Relaxed structures from a DFT study of Ga on Zn's site next to interstitial O in InGaZnO4 (P2/m)

They can include metastable forms and reference structures, such as a clean host or a free molecule. Learned potentials proposed many of the starting structures, and made any amorphous part.

A periodic cell (Ga25In24O97Zn23, charge -1), relaxed in HSE06:
169
Lattice="-6.6269 -7.6318 8.5523 -6.6422 7.5823 -8.6074 -3.3892 -9.5682 -8.6349" pbc="T T T"
O -9.859 -1.895 -14.935
O -9.999 -5.77 -12.777
O -6.702 -5.771 -12.844
O -11.583 -2.927 -12.777
O -8.331 -2.921 -12.817
O -10.004 -0.046 -12.792
O -8.305 2.796 -12.665
In -11.676 -4.824 -11.799
In -8.375 -4.82 -11.75
In -10.013 -1.98 -11.714
In -6.696 -1.982 -11.686
In -8.342 0.871 -11.687
O -11.687 -6.73 -10.772
O -6.736 -3.908 -10.678
O -8.368 -1.05 -10.684
O -8.398 -6.716 -10.643
O -10.024 -3.886 -10.606
Ga -6.804 -9.368 -8.782
Zn -11.655 -6.67 -8.794
Ga -13.236 -9.524 -8.667
Ga -14.951 -6.752 -8.655
Ga -8.474 -6.635 -8.711
Ga -10.058 -3.851 -8.668
Zn -6.685 -3.908 -8.697
Zn -8.352 -1.091 -8.7
Ga -6.663 1.622 -8.674
Zn -9.973 1.812 -8.664
Zn -5.041 -6.804 -8.636
Ga -5.01 -1.085 -8.585
Ga -8.174 4.498 -8.598
O -10.093 -1.994 -8.453
O -6.913 5.755 -8.502
O -13.313 -7.658 -8.44
O -6.913 -7.539 -8.407
O -8.456 -4.797 -8.439
O -10.001 -7.613 -8.343
O -11.644 -4.766 -8.34
O -4.983 -4.818 -8.284
O -6.63 -1.971 -8.288
O -8.286 0.822 -8.274
O -6.69 3.364 -8.294
O -5.207 -9.486 -8.027
O -15.016 -6.759 -6.507
O -10.056 -3.871 -6.453
O -8.38 4.716 -6.453
O -13.283 -9.592 -6.432
O -9.968 -9.523 -6.395
O -8.443 -6.698 -6.397
O -4.942 -6.694 -6.375
O -3.395 -3.895 -6.444
O -5.039 -1.089 -6.423
O -11.684 -1.034 -6.441
O -9.913 1.869 -6.357
O -4.915 4.811 -6.354
O -11.593 -6.658 -6.326
O -6.622 -3.856 -6.324
O -13.243 -3.824 -6.317
O -8.276 -1.028 -6.316
O -6.704 1.727 -6.253
Ga -14.906 -10.504 -6.229
Zn -5.053 -10.443 -6.223
Zn -11.635 -10.544 -6.059
Ga -8.38 -10.518 -6.128
Zn -13.294 -7.664 -6.104
Ga -10.001 -7.647 -6.137
Zn -6.724 -7.635 -6.114
Ga -3.332 -7.639 -6.107
Ga -11.64 -4.791 -6.14
Ga -5.002 -4.815 -6.131
Ga -6.656 -1.978 -6.127
Ga -8.309 0.86 -6.125
Zn -4.978 0.869 -6.07
Zn -6.65 3.729 -6.149
Zn -8.365 -4.791 -6.028
Zn -10.006 -1.959 -6.019
Zn -3.316 -1.961 -6.036
O -6.847 -9.568 -5.912
O -6.734 -13.395 -4.26
O -8.516 -10.628 -4.186
O -10.012 -7.702 -4.195
O -11.641 -4.814 -4.191
O -5.001 -4.791 -4.182
O -6.659 -1.959 -4.181
O -13.279 -1.947 -4.183
O -8.35 0.869 -4.182
O -10.014 -13.41 -4.109
O -11.64 -10.557 -4.083
O -13.291 -7.693 -4.12
O -6.651 -7.533 -4.09
O -3.303 -1.931 -4.052
O -11.625 0.894 -4.059
O -4.933 0.911 -4.081
O -8.322 -4.768 -4.042
O -9.964 -1.941 -4.036
In -6.712 -9.571 -3.391
In -6.646 1.873 -3.174
In -11.679 -12.467 -3.095
In -8.366 -12.452 -3.083
In -11.642 -6.749 -3.131
In -8.336 -6.709 -3.081
In -13.291 -3.882 -3.095
In -4.993 -0.994 -3.098
In -9.956 1.869 -3.107
In -3.32 1.908 -3.123
In -10.018 -9.604 -3.042
In -5.017 -6.699 -3.037
In -9.988 -3.857 -3.027
In -3.344 -3.851 -3.044
In -6.659 -3.848 -3.044
In -11.62 -1.003 -3.015
In -8.301 -0.997 -3.048
In -1.653 -0.988 -3.044
O -6.696 -11.443 -2.193
O -11.725 -14.392 -2.101
O -8.318 -8.657 -2.149
O -10.018 -5.8 -2.07
O -11.662 -2.934 -2.058
O -6.633 -0.022 -2.078
O -8.323 -14.333 -1.994
O -11.667 -8.66 -1.972
O -5.037 -8.623 -2.014
O -13.297 -5.855 -2.025
O -3.357 -5.769 -2.047
O -5.013 -2.878 -2.039
O -9.921 -0.003 -1.964
O -3.318 -0.006 -1.993
O -10.03 -11.533 -1.949
O -6.668 -5.731 -1.935
O -8.305 -2.889 -1.936
O -1.704 -2.926 -1.948
Zn -6.679 -11.429 -0.22
Zn -8.305 -8.618 -0.17
Ga -5.048 -8.61 -0.089
Zn -9.988 -5.739 -0.088
Zn -6.602 0.01 -0.08
Ga -10.006 -11.53 -0.022
Ga -6.672 -5.741 -0.002
Ga -8.324 -2.887 0.003
Zn -11.789 -2.807 -0.049
Zn -4.947 -2.84 -0.05
Ga -0.025 -0.027 0.011
O -8.358 -12.452 0.142
O -10.008 -9.639 0.143
O -9.873 -15.302 0.17
O -11.661 -6.852 0.191
O -5.069 -6.742 0.165
O -6.695 -3.856 0.189
O -8.297 -0.996 0.163
O -6.622 -9.532 0.294
O -8.27 -6.689 0.28
O -9.949 -3.789 0.277
O -3.244 -3.817 0.287
O -11.447 -0.72 0.293
O -4.846 -0.851 0.365
O -6.686 -5.768 2.133
O -8.331 -2.9 2.125
O -9.896 -5.719 2.225
O -4.929 -2.831 2.205
O -8.247 -8.579 2.259
Ga -8.285 -6.698 2.434
Ga -9.95 -3.818 2.385
Ga -3.305 -3.808 2.44
Zn -8.299 -12.412 2.512
Ga -6.631 -9.534 2.456
Zn -6.634 -3.83 2.539
Zn -4.989 -6.696 2.558
O -8.279 -6.709 4.384
In -6.638 -5.729 5.549
O -6.672 -7.609 6.596

A periodic cell (Ga25In24O97Zn23, charge +1), relaxed in HSE06:
169
Lattice="-6.6269 -7.6318 8.5523 -6.6422 7.5823 -8.6074 -3.3892 -9.5682 -8.6349" pbc="T T T"
O -9.963 -1.932 -14.956
O -13.349 -5.825 -12.852
O -6.714 -5.769 -12.782
O -8.343 -2.915 -12.816
O -9.981 -0.045 -12.833
O -9.988 -5.784 -12.711
O -11.642 -2.925 -12.706
O -8.303 2.842 -12.651
In -11.665 -4.855 -11.733
In -8.361 -4.817 -11.687
In -9.984 -1.968 -11.728
In -6.683 -1.953 -11.67
In -8.331 0.897 -11.685
O -11.701 -6.77 -10.729
O -6.719 -3.869 -10.677
O -8.356 -1.017 -10.694
O -10.004 -3.876 -10.594
O -8.391 -6.719 -10.55
Zn -11.657 -6.761 -8.751
Zn -13.28 -3.937 -8.755
Ga -10.003 -3.892 -8.659
Zn -6.683 -3.858 -8.699
Ga -11.635 -1.039 -8.7
Zn -8.329 -1.014 -8.715
Ga -13.349 -9.606 -8.639
Ga -6.733 -9.591 -8.575
Ga -14.986 -6.745 -8.638
Ga -8.373 -6.735 -8.605
Zn -5.041 -6.693 -8.646
Ga -5.026 -0.989 -8.605
Ga -6.681 1.841 -8.575
Ga -8.334 4.7 -8.554
O -10.043 -2.014 -8.451
O -13.378 -7.723 -8.443
O -6.76 -7.701 -8.415
O -8.395 -4.852 -8.418
O -6.716 3.724 -8.381
O -9.963 -7.67 -8.308
O -11.58 -4.834 -8.346
O -4.961 -4.741 -8.281
O -6.62 -1.924 -8.323
O -8.284 0.917 -8.285
O -13.375 -9.616 -6.498
O -6.748 -9.603 -6.467
O -15.009 -6.745 -6.497
O -8.384 -6.749 -6.454
O -10.024 -3.902 -6.46
O -11.675 -1.106 -6.521
O -5.111 -1.012 -6.457
O -13.173 -3.903 -6.403
O -3.402 -3.847 -6.438
O -6.708 1.828 -6.43
O -8.36 4.683 -6.438
O -9.95 -9.562 -6.347
O -11.579 -6.725 -6.345
O -4.972 -6.667 -6.344
O -6.614 -3.814 -6.337
O -8.278 -0.976 -6.347
O -9.943 1.858 -6.344
O -4.942 4.794 -6.323
Ga -14.978 -10.527 -6.2
Ga -8.343 -10.532 -6.151
Ga -9.972 -7.687 -6.16
Ga -3.341 -7.627 -6.155
Ga -11.579 -4.872 -6.152
Zn -11.673 -10.539 -6.104
Zn -5.038 -10.522 -6.074
Zn -13.312 -7.682 -6.101
Zn -6.685 -7.671 -6.056
Zn -8.32 -4.813 -6.076
Ga -5.004 -4.789 -6.144
Zn -9.951 -1.978 -6.072
Ga -6.689 -1.943 -6.132
Ga -8.315 0.908 -6.148
Zn -6.646 3.77 -6.055
Zn -5.001 0.921 -6.021
Zn -3.591 -2.024 -5.86
O -8.335 -10.516 -4.209
O -9.976 -7.68 -4.211
O -11.648 -4.812 -4.204
O -5.002 -4.783 -4.197
O -13.317 -1.959 -4.152
O -6.659 -1.938 -4.187
O -8.313 0.899 -4.207
O -10.001 -13.392 -4.109
O -11.647 -10.53 -4.118
O -13.278 -7.665 -4.116
O -6.669 -7.672 -4.072
O -8.305 -4.784 -4.089
O -9.983 -1.933 -4.081
O -11.633 0.896 -4.084
O -4.942 0.926 -4.036
O -3.354 -1.943 -3.935
In -11.67 -12.437 -3.11
In -8.349 -12.438 -3.131
In -10.005 -9.587 -3.132
In -11.639 -6.726 -3.102
In -8.328 -6.699 -3.107
In -5.002 -6.693 -3.121
In -9.982 -3.855 -3.082
In -6.665 -3.846 -3.076
In -8.318 -0.994 -3.082
In -9.961 1.857 -3.101
In -6.642 1.868 -3.084
In -6.646 -9.582 -3.043
In -13.3 -3.893 -3.02
In -3.35 -3.851 -2.985
In -11.618 -0.987 -3.014
In -5.018 -0.978 -2.984
In -1.707 -0.952 -2.966
In -3.348 1.919 -2.945
O -11.697 -14.318 -2.068
O -6.697 -11.537 -2.139
O -8.371 -8.629 -2.07
O -9.997 -5.777 -2.093
O -3.367 -5.769 -2.055
O -11.655 -2.92 -2.073
O -6.69 -0.033 -2.055
O -8.339 -14.332 -1.977
O -9.988 -11.472 -1.988
O -11.635 -8.628 -1.991
O -4.936 -8.563 -2.028
O -13.297 -5.795 -1.967
O -6.66 -5.764 -1.97
O -8.315 -2.892 -1.963
O -5.054 -2.918 -2.022
O -9.953 -0.029 -1.952
O -1.675 -2.872 -1.888
O -3.345 -0.008 -1.882
O -6.602 -9.547 -0.157
Ga -8.272 -8.657 -0.185
Ga -9.983 -11.467 -0.05
Zn -9.976 -5.764 -0.104
Zn -3.356 -5.757 -0.068
Zn -11.626 -2.905 -0.086
Zn -6.643 -0.034 -0.069
Ga -6.695 -5.798 -0.036
Ga -8.327 -2.906 -0.024
Zn -5.017 -2.903 -0.044
Zn -0.01 0.004 -0.012
O -9.964 -9.543 0.097
O -8.38 -12.439 0.171
O -8.28 -6.812 0.183
O -5.082 -6.755 0.212
O -11.686 -6.749 0.173
O -6.74 -3.921 0.205
O -8.356 -1.026 0.193
O -1.726 -0.997 0.234
O -9.949 -15.246 0.264
O -9.918 -3.826 0.269
O -3.297 -3.818 0.324
O -11.561 -0.96 0.276
O -4.945 -0.959 0.325
O -7.91 -9.005 1.748
O -6.751 -5.793 2.138
O -9.944 -5.637 2.228
O -8.347 -2.908 2.155
O -4.929 -2.847 2.273
Zn -8.311 -12.394 2.519
Zn -5.02 -6.729 2.532
Ga -9.964 -3.774 2.466
Zn -6.642 -3.828 2.537
Ga -3.318 -3.836 2.459
Ga -6.435 -9.708 2.645
O -8.784 -8.293 2.599
Ga -8.365 -6.477 2.651
O -8.31 -6.606 4.523
In -6.622 -5.708 5.601
O -6.669 -7.649 6.55

A periodic cell (Ga25In24O97Zn23, charge +1), relaxed in HSE06:
169
Lattice="-6.6269 -7.6318 8.5523 -6.6422 7.5823 -8.6074 -3.3892 -9.5682 -8.6349" pbc="T T T"
O -9.887 -1.953 -15.08
Ga -8.328 -2.921 -14.639
O -13.324 -5.776 -12.854
O -6.715 -5.752 -12.817
O -8.371 -2.917 -12.754
O -10.002 -0.109 -12.772
O -9.994 -5.76 -12.712
O -11.605 -2.915 -12.675
O -8.302 2.766 -12.687
In -11.67 -4.837 -11.692
In -8.364 -4.833 -11.655
In -8.324 0.877 -11.654
In -10.014 -1.977 -11.586
In -6.686 -1.965 -11.629
O -11.692 -6.756 -10.72
O -6.719 -3.893 -10.655
O -8.364 -6.74 -10.582
O -8.353 -1.028 -10.64
O -10.018 -3.893 -10.544
Ga -6.949 -9.419 -8.79
Ga -14.971 -6.752 -8.671
Zn -11.677 -6.723 -8.734
Zn -5.058 -6.746 -8.69
Zn -6.679 -3.88 -8.67
Zn -8.325 -1.022 -8.652
Zn -9.983 1.816 -8.684
Ga -8.435 -6.672 -8.628
Ga -10.036 -3.868 -8.598
Ga -5.008 -1.031 -8.578
Ga -6.633 1.779 -8.61
Ga -8.256 4.492 -8.638
O -13.374 -7.732 -8.452
O -6.841 -7.626 -8.403
O -8.422 -4.821 -8.427
O -10.061 -1.99 -8.429
O -6.631 3.639 -8.406
O -9.99 -7.646 -8.333
O -11.634 -4.801 -8.315
O -4.977 -4.818 -8.283
O -6.612 -1.943 -8.282
O -8.259 0.923 -8.295
O -5.388 -9.998 -7.969
O -13.394 -9.648 -6.519
O -15.062 -6.811 -6.542
O -10.047 -3.886 -6.468
O -11.679 -1.037 -6.452
O -8.331 4.72 -6.527
O -9.992 -9.541 -6.358
O -11.618 -6.701 -6.354
O -8.434 -6.715 -6.448
O -4.936 -6.726 -6.388
O -3.398 -3.891 -6.44
O -8.249 -0.971 -6.351
O -5.034 -1.036 -6.42
O -6.678 1.835 -6.426
O -4.912 4.806 -6.364
O -13.252 -3.847 -6.335
O -6.606 -3.845 -6.341
O -9.889 1.906 -6.349
Ga -11.642 -4.819 -6.165
Zn -11.682 -10.541 -6.07
Ga -8.391 -10.51 -6.099
O -6.852 -9.546 -6.109
Zn -13.328 -7.704 -6.104
Ga -10.006 -7.665 -6.135
Ga -3.352 -7.684 -6.055
Ga -4.994 -4.825 -6.143
Zn -9.972 -1.951 -6.074
Ga -6.639 -1.958 -6.147
Ga -8.279 0.918 -6.145
Zn -4.973 0.912 -6.063
Zn -6.628 3.781 -6.057
Zn -5.099 -10.494 -6.001
Zn -6.724 -7.624 -6.047
Zn -8.342 -4.794 -6.044
Zn -3.323 -1.95 -6.05
O -8.437 -10.574 -4.16
O -9.998 -7.685 -4.199
O -11.625 -4.831 -4.222
O -5.001 -4.823 -4.2
O -13.272 -1.955 -4.208
O -6.65 -1.961 -4.205
O -8.284 0.91 -4.209
O -9.996 -13.371 -4.119
O -11.661 -10.529 -4.091
O -13.298 -7.701 -4.12
O -6.648 -7.59 -4.054
O -8.297 -4.791 -4.067
O -9.919 -1.951 -4.093
O -3.286 -1.93 -4.059
O -11.585 0.918 -4.103
O -4.946 0.932 -4.075
In -6.705 -9.561 -3.178
In -11.671 -12.447 -3.105
In -8.352 -12.435 -3.081
In -10.015 -9.588 -3.057
In -11.64 -6.74 -3.118
In -8.332 -6.708 -3.064
In -13.274 -3.9 -3.144
In -9.965 -3.862 -3.079
In -6.649 -3.853 -3.066
In -3.337 -3.861 -3.087
In -11.577 -1.007 -3.127
In -8.281 -0.994 -3.086
In -4.987 -1 -3.125
In -9.933 1.874 -3.122
In -6.627 1.876 -3.087
In -3.309 1.905 -3.121
In -5.016 -6.703 -3.03
O -11.703 -14.385 -2.13
O -6.7 -11.465 -2.113
O -8.347 -8.635 -2.094
O -10.009 -5.778 -2.084
O -3.358 -5.77 -2.063
O -11.649 -2.919 -2.111
O -4.998 -2.892 -2.075
O -6.631 -0.044 -2.084
O -8.321 -14.333 -2.006
O -10.023 -11.509 -1.956
O -11.653 -8.634 -1.966
O -13.277 -5.809 -1.997
O -1.662 -2.958 -1.97
O -8.298 -2.892 -1.955
O -9.913 -0.017 -1.996
O -3.298 -0.021 -1.978
O -5.039 -8.611 -1.947
O -6.659 -5.732 -1.932
Ga -13.038 0.008 -0.181
Zn -6.68 -11.456 -0.136
Zn -8.315 -8.62 -0.116
Zn -9.955 -5.771 -0.107
Zn -11.592 -2.932 -0.128
Zn -4.976 -2.853 -0.084
O -1.149 -1.237 -0.141
Ga -9.897 -0.027 -0.058
Zn -6.672 -0.004 -0.091
Ga -10.011 -11.508 -0.027
Ga -5.034 -8.611 -0.01
Ga -6.663 -5.744 0.002
Ga -8.298 -2.903 -0.017
O -9.925 -15.339 0.099
O -11.51 -0.944 0.114
O -8.384 -12.47 0.158
O -10.026 -9.625 0.166
O -11.653 -6.787 0.183
O -5.057 -6.731 0.197
O -6.685 -3.859 0.196
O -8.34 -1.021 0.171
O -6.622 -9.541 0.311
O -8.256 -6.685 0.297
O -9.896 -3.832 0.286
O -3.28 -3.816 0.28
O -4.963 -0.899 0.329
O -6.681 -5.755 2.148
O -8.329 -2.897 2.137
O -4.903 -2.815 2.239
O -8.245 -8.574 2.255
O -9.881 -5.71 2.264
Ga -6.636 -9.546 2.439
Ga -8.273 -6.695 2.44
Ga -9.926 -3.824 2.426
Zn -8.318 -12.443 2.493
Zn -4.969 -6.676 2.518
Zn -6.619 -3.814 2.527
Ga -3.29 -3.788 2.455
O -8.266 -6.717 4.396
In -8.264 -8.626 5.498
In -6.614 -5.707 5.483
O -6.581 -7.602 6.528

A periodic cell (Ga25In24O97Zn23, net moment 1 μB), relaxed in HSE06:
169
Lattice="-6.6269 -7.6318 8.5523 -6.6422 7.5823 -8.6074 -3.3892 -9.5682 -8.6349" pbc="T T T"
O -9.963 -1.932 -14.958
O -13.348 -5.824 -12.854
O -6.714 -5.769 -12.785
O -8.342 -2.915 -12.818
O -9.981 -0.045 -12.835
O -9.987 -5.784 -12.714
O -11.641 -2.924 -12.708
O -8.303 2.843 -12.654
In -11.665 -4.855 -11.734
In -8.361 -4.817 -11.688
In -9.984 -1.967 -11.729
In -6.683 -1.952 -11.672
In -8.331 0.898 -11.686
O -11.702 -6.769 -10.73
O -6.719 -3.868 -10.678
O -8.356 -1.017 -10.694
O -8.392 -6.718 -10.55
O -10.005 -3.876 -10.595
Zn -11.658 -6.761 -8.752
Zn -13.28 -3.937 -8.755
Ga -10.002 -3.891 -8.659
Zn -6.683 -3.858 -8.7
Ga -11.635 -1.038 -8.7
Zn -8.329 -1.013 -8.716
Ga -13.349 -9.605 -8.641
Ga -6.732 -9.59 -8.576
Ga -14.986 -6.743 -8.639
Ga -8.372 -6.734 -8.607
Zn -5.041 -6.693 -8.647
Ga -5.026 -0.988 -8.606
Ga -6.681 1.842 -8.576
Ga -8.334 4.7 -8.555
O -10.043 -2.014 -8.452
O -13.379 -7.722 -8.442
O -6.76 -7.7 -8.416
O -8.394 -4.852 -8.419
O -6.716 3.725 -8.382
O -9.963 -7.67 -8.309
O -11.58 -4.834 -8.347
O -4.961 -4.741 -8.283
O -6.621 -1.924 -8.324
O -8.284 0.918 -8.286
O -13.374 -9.615 -6.5
O -6.748 -9.602 -6.469
O -15.01 -6.744 -6.498
O -8.383 -6.748 -6.456
O -10.024 -3.902 -6.463
O -11.674 -1.105 -6.526
O -5.111 -1.01 -6.46
O -13.173 -3.903 -6.407
O -3.402 -3.847 -6.441
O -8.278 -0.975 -6.35
O -6.707 1.829 -6.433
O -8.36 4.684 -6.44
O -9.95 -9.562 -6.349
O -11.579 -6.725 -6.348
O -4.972 -6.667 -6.346
O -6.613 -3.814 -6.34
O -9.943 1.858 -6.346
O -4.942 4.794 -6.326
Ga -14.978 -10.527 -6.202
Ga -8.343 -10.531 -6.153
Ga -9.973 -7.687 -6.163
Ga -3.341 -7.627 -6.156
Ga -11.579 -4.872 -6.155
Zn -11.673 -10.539 -6.107
Zn -5.037 -10.521 -6.076
Zn -13.312 -7.681 -6.103
Zn -6.684 -7.67 -6.058
Zn -8.319 -4.813 -6.079
Ga -5.005 -4.789 -6.146
Zn -9.95 -1.977 -6.074
Ga -6.689 -1.942 -6.134
Ga -8.315 0.908 -6.15
Zn -6.646 3.771 -6.057
Zn -5.001 0.922 -6.023
Zn -3.593 -2.024 -5.861
O -8.334 -10.515 -4.211
O -9.976 -7.679 -4.214
O -11.648 -4.811 -4.208
O -5.001 -4.783 -4.199
O -13.316 -1.959 -4.153
O -6.658 -1.938 -4.189
O -8.312 0.9 -4.21
O -10.001 -13.391 -4.112
O -11.647 -10.529 -4.121
O -13.277 -7.664 -4.119
O -6.668 -7.671 -4.075
O -8.304 -4.783 -4.092
O -9.983 -1.932 -4.084
O -11.633 0.897 -4.087
O -4.941 0.926 -4.039
O -3.354 -1.943 -3.937
In -11.67 -12.437 -3.112
In -8.349 -12.437 -3.132
In -10.005 -9.586 -3.134
In -11.639 -6.725 -3.104
In -8.328 -6.698 -3.11
In -5.003 -6.692 -3.122
In -9.982 -3.854 -3.084
In -6.665 -3.846 -3.077
In -8.318 -0.994 -3.084
In -9.961 1.858 -3.103
In -6.642 1.869 -3.086
In -6.646 -9.581 -3.044
In -13.3 -3.892 -3.022
In -3.35 -3.851 -2.986
In -11.618 -0.986 -3.015
In -5.018 -0.978 -2.985
In -1.707 -0.951 -2.968
In -3.348 1.92 -2.947
O -11.697 -14.317 -2.069
O -6.697 -11.537 -2.138
O -8.372 -8.628 -2.071
O -9.997 -5.776 -2.093
O -3.368 -5.77 -2.056
O -11.655 -2.92 -2.074
O -6.691 -0.032 -2.056
O -8.34 -14.33 -1.978
O -9.989 -11.471 -1.988
O -11.636 -8.627 -1.992
O -4.936 -8.563 -2.029
O -13.298 -5.794 -1.968
O -6.662 -5.764 -1.97
O -8.315 -2.891 -1.964
O -5.054 -2.918 -2.022
O -9.953 -0.028 -1.952
O -1.676 -2.872 -1.889
O -3.346 -0.007 -1.882
O -6.603 -9.546 -0.157
Ga -8.273 -8.656 -0.186
Ga -9.984 -11.466 -0.051
Zn -9.977 -5.763 -0.105
Zn -3.357 -5.757 -0.069
Zn -11.627 -2.904 -0.087
Zn -6.643 -0.034 -0.07
Ga -6.695 -5.797 -0.036
Ga -8.327 -2.905 -0.025
Zn -5.017 -2.903 -0.044
Zn -0.011 0.005 -0.013
O -9.965 -9.542 0.097
O -8.38 -12.438 0.171
O -8.281 -6.812 0.185
O -5.082 -6.754 0.21
O -11.687 -6.749 0.172
O -6.74 -3.92 0.205
O -8.356 -1.025 0.194
O -1.726 -0.996 0.234
O -9.949 -15.246 0.264
O -9.918 -3.825 0.269
O -3.297 -3.817 0.323
O -11.562 -0.959 0.276
O -4.945 -0.958 0.324
O -7.91 -9.006 1.748
O -6.749 -5.793 2.135
O -9.945 -5.638 2.225
O -8.346 -2.907 2.153
O -4.929 -2.847 2.271
Zn -8.311 -12.393 2.517
Zn -5.019 -6.728 2.53
Ga -9.964 -3.774 2.464
Zn -6.641 -3.828 2.534
Ga -3.318 -3.835 2.457
Ga -6.433 -9.708 2.644
O -8.785 -8.294 2.598
Ga -8.364 -6.477 2.647
O -8.309 -6.605 4.52
In -6.622 -5.707 5.599
O -6.669 -7.648 6.55

A periodic cell (Ga25In24O97Zn23, net moment 1 μB), relaxed in HSE06:
169
Lattice="-6.6269 -7.6318 8.5523 -6.6422 7.5823 -8.6074 -3.3892 -9.5682 -8.6349" pbc="T T T"
O -9.86 -1.891 -14.974
O -13.368 -5.802 -12.855
O -9.994 -5.769 -12.757
O -6.718 -5.764 -12.837
O -11.621 -2.907 -12.765
O -8.345 -2.925 -12.795
O -10.005 -0.062 -12.777
O -8.307 2.79 -12.664
In -11.675 -4.826 -11.781
In -8.371 -4.828 -11.704
In -10.018 -1.982 -11.685
In -6.689 -1.973 -11.663
In -8.335 0.875 -11.661
O -11.689 -6.732 -10.756
O -6.724 -3.898 -10.674
O -8.369 -1.048 -10.672
O -8.385 -6.724 -10.609
O -10.029 -3.884 -10.593
Zn -11.654 -6.692 -8.776
Ga -13.259 -9.547 -8.683
Ga -6.837 -9.424 -8.73
Zn -5.038 -6.762 -8.673
Ga -14.946 -6.734 -8.67
Ga -8.439 -6.664 -8.662
Zn -6.684 -3.892 -8.69
Zn -8.346 -1.063 -8.687
Zn -9.995 1.796 -8.679
Ga -10.047 -3.862 -8.646
Ga -5.012 -1.063 -8.59
Ga -6.648 1.685 -8.624
Ga -8.247 4.452 -8.626
O -13.333 -7.682 -8.449
O -6.853 -7.587 -8.42
O -8.439 -4.812 -8.443
O -10.081 -1.998 -8.44
O -6.652 3.486 -8.361
O -7.123 5.863 -8.443
O -9.99 -7.634 -8.337
O -11.633 -4.784 -8.325
O -4.977 -4.808 -8.292
O -6.627 -1.955 -8.292
O -8.285 0.865 -8.291
O -5.135 -9.66 -8.155
O -13.335 -9.611 -6.48
O -15.023 -6.766 -6.513
O -10.049 -3.881 -6.457
O -8.389 4.689 -6.46
O -9.967 -9.536 -6.382
O -8.427 -6.71 -6.436
O -4.937 -6.705 -6.382
O -3.397 -3.892 -6.438
O -5.044 -1.064 -6.424
O -11.689 -1.041 -6.448
O -6.699 1.768 -6.375
O -4.93 4.82 -6.381
O -11.597 -6.675 -6.332
O -13.245 -3.832 -6.327
O -6.617 -3.85 -6.339
O -8.271 -1.005 -6.331
O -9.917 1.873 -6.35
Ga -14.93 -10.516 -6.164
Zn -5.044 -10.469 -6.19
O -6.831 -9.572 -6.247
Zn -11.656 -10.54 -6.081
Ga -8.374 -10.52 -6.13
Zn -13.304 -7.675 -6.103
Ga -9.997 -7.657 -6.148
Zn -6.715 -7.643 -6.084
Ga -3.329 -7.634 -6.075
Ga -11.638 -4.802 -6.145
Ga -5 -4.816 -6.144
Ga -6.653 -1.967 -6.137
Ga -8.305 0.882 -6.138
Zn -4.981 0.885 -6.06
Zn -6.658 3.751 -6.115
Zn -8.354 -4.795 -6.039
Zn -9.995 -1.962 -6.042
Zn -3.328 -1.955 -6.04
O -8.418 -10.567 -4.192
O -10.002 -7.691 -4.204
O -11.643 -4.812 -4.195
O -5.013 -4.813 -4.198
O -6.662 -1.959 -4.194
O -13.291 -1.95 -4.184
O -8.32 0.894 -4.202
O -10.004 -13.383 -4.121
O -11.642 -10.54 -4.1
O -13.295 -7.694 -4.119
O -6.656 -7.601 -4.085
O -8.32 -4.783 -4.057
O -9.961 -1.948 -4.057
O -3.306 -1.929 -4.055
O -11.617 0.902 -4.074
O -4.949 0.924 -4.077
In -6.689 -9.567 -3.203
In -11.677 -12.453 -3.114
In -8.357 -12.435 -3.094
In -10.008 -9.592 -3.07
In -11.645 -6.743 -3.122
In -8.338 -6.712 -3.081
In -13.295 -3.887 -3.098
In -6.666 -3.852 -3.063
In -3.354 -3.857 -3.071
In -11.612 -1.001 -3.055
In -8.299 -0.995 -3.077
In -4.995 -0.993 -3.092
In -9.949 1.872 -3.112
In -6.64 1.877 -3.126
In -3.323 1.903 -3.102
In -5.024 -6.703 -3.046
In -9.99 -3.856 -3.04
In -1.666 -0.982 -3.041
O -11.712 -14.377 -2.123
O -6.689 -11.466 -2.145
O -8.34 -8.641 -2.11
O -10.017 -5.789 -2.078
O -3.369 -5.77 -2.057
O -11.677 -2.914 -2.057
O -5.02 -2.898 -2.067
O -6.648 -0.031 -2.087
O -8.322 -14.326 -2.006
O -10.016 -11.511 -1.969
O -11.656 -8.652 -1.978
O -5.035 -8.622 -1.98
O -13.294 -5.838 -2.004
O -9.916 -0.005 -1.985
O -3.325 -0.013 -1.974
O -6.671 -5.744 -1.945
O -8.313 -2.89 -1.948
O -1.713 -2.929 -1.946
Zn -6.673 -11.445 -0.166
Zn -8.32 -8.616 -0.129
Zn -9.982 -5.746 -0.097
Zn -4.979 -2.861 -0.079
Zn -11.719 -2.833 -0.059
Ga -13.185 0.005 -0.116
Zn -6.627 -0.003 -0.095
Ga -10.004 -11.514 -0.036
Ga -5.045 -8.617 -0.04
Ga -6.679 -5.748 -0.007
Ga -8.326 -2.893 -0.01
O -9.879 -15.281 0.139
O -8.368 -12.449 0.146
O -10.022 -9.634 0.156
O -11.654 -6.829 0.18
O -5.078 -6.745 0.178
O -6.708 -3.866 0.185
O -8.319 -1.005 0.168
O -11.481 -0.803 0.196
O -6.629 -9.537 0.296
O -8.275 -6.682 0.288
O -9.945 -3.798 0.275
O -3.287 -3.839 0.286
O -4.906 -0.903 0.297
O -6.692 -5.765 2.142
O -8.344 -2.9 2.125
O -9.9 -5.712 2.236
O -4.933 -2.829 2.223
O -8.252 -8.575 2.255
Ga -8.29 -6.693 2.439
Ga -9.953 -3.819 2.401
Zn -8.306 -12.416 2.513
Ga -6.641 -9.539 2.461
Zn -4.993 -6.694 2.545
Zn -6.642 -3.825 2.526
Ga -3.324 -3.814 2.456
O -8.283 -6.707 4.39
In -6.631 -5.714 5.515
O -6.65 -7.608 6.57
